RbGaF3 (P-1) | MS0 | cell volume per atom: 19.2 Å3/atom
Ba2OsH6(1 1 1) slab (Fm-3m), 13.8 Å thick layer | HSE06 | z_max − z_min of the slab's atomic positions: 11.49 Å | smallest interatomic separation: 1.736 Å
Sc3Pt2Au (P4/mmm), Pd atom occupying a Pt lattice site, 1/8 substitution | r2SCAN | substitutional energy: 0.70 eV
H3CdSI3 (P1), nanosheet, 2 ML | GAM | calculated E_g (direct): 2.141 eV
In2GaAlTe4 (I-42m), neutral Ga self-interstitial, 32-atom supercell | PBEsol | max. displacement of host atoms: 1.803 Å
Zr3RuRh2(10-10) slab (P-3m1), 8.0 Å thick layer | HSE06 (remark: doubtful: it includes the strain energy of another functional's geometry) | surface energy: 1.76 J m⁻²
La3Pd (Cmcm) | r2SCAN | density of states N(E) averaged over approximately E_F ± 0.4 eV: 1.278 states/eV per atom
Sc3RhGaAl2Sn2(0 1 0) slab (Amm2), 6.0 Å thick layer | r²SCAN+rVV10 (remark: doubtful) | density of states N(E) averaged over approximately E_F ± 0.2 eV: 0.582 states/eV per atom
Pd2NiSiGe3 (Cm) | PBEsol | density of states N(E) averaged over approximately E_F ± 0.4 eV: 0.386 states/eV per atom | Pd2NiGe4–Pd2NiSi4 mixing energy (R-3m endmembers as reference): 6.371 meV/atom
YAsS (Pnma), P atom occupying a S lattice site, 1/16 substitution | r²SCAN+D3(BJ) (remark: doubtful) | total magnetic moment per cell: 1 μ_B
GeS2 (Fdd2) | r2SCAN | formation energy per atom: -0.43 eV atom⁻¹; vs experiment: GeS2 (phase not stated): formation enthalpy -125.4 kJ/mol, or -0.4332 eV/atom (298 K)
V4C2Si (Cmcm), Sb atom occupying a Si lattice site, 1/6 substitution | HSE06 | density of states N(E) averaged over approximately E_F ± 0.4 eV: 0.421 states/eV per atom
ScPdCuSn (F-43m) | r2SCAN | formation energy per atom: -0.64 eV atom⁻¹
AlBNP (Pmc21), Ge atom occupying a B lattice site, 1/8 substitution | r²SCAN+SOC | substitutional energy: 2.34 eV
Cd2HgZnS4 (Pm), Cu atom occupying a Hg lattice site, 1/4 substitution | DD-r²SCANH | calculated E_gap (HOMO-LUMO): 1.024 eV | total magnetic moment per cell: 1 μ_B | maximum local spin moment: 0.533 μ_B
Mn4SnSb3 (P-6m2), neutral Mn vacancy (next to 2 Mn and 6 Sb), 32-atom cell | PBEsol+DMFT | largest long-lived d-shell local moment in the paramagnetic state: 2.938 μ_B | instantaneous d-shell moment (maximum over sites): 3.205 μ_B